Computed values

When Ni$_{6}$TiGe (space group P4/mmm, no. 123) is calculated with r²SCAN, the bulk modulus B$_{0}$ is 214 GPa.